compound & symmetry & case & theory & remark & result \\
\hline
rhombohedral HNiOF & R3m & - & DSH & - & calculated largest energy gap near the Fermi level 7.030 eV; calculated highest occupied to lowest unoccupied eigenvalue gap 7.030 eV; largest local spin magnetic moment μ_spin 1.824 Bohr magnetons \\
monoclinic Y6As3TeS2 & C2/m & neutral As vacancy (site 2 of 2), periodic cell with 36 atoms & PBEsol & doubtful: it relaxed to a cell whose proportions differ from the given one's by over 8% & mean density of states in a window of roughly ±0.4 eV centred on EF 0.364 states/eV per atom \\
TaMo3Ru10Co2 & I4/mmm & - & SevenNet-0 (machine-learned potential) & - & S-wave velocity of the polycrystalline material 1.861 km/s; Debye temperature from elastic constants 259.8 K \\
orthorhombic In2GaAs3 & C222_1 & - & HSE06 & - & calculated band gap Eg 0.7 eV \\
rhombohedral Al7P5As2 & R3m & - & r2SCAN & - & cell parameter a 3.914 angstrom; c 67.11 angstrom \\
chalcopyrite In0.5Ga0.5Sb & - & Zn-for-In substitution, 1/8 substitution & vdW-DF-C09 & doubtful: it includes the strain energy of another functional's geometry & substitutional energy 0.5 eV \\
MgPb3S4 & C2/m & - & PBEsol & - & V/N 24 Å³/atom \\
MgIn2Se4 & P-42m & - & r2SCAN & - & cell parameter a 5.820 angstrom; c 5.934 angstrom \\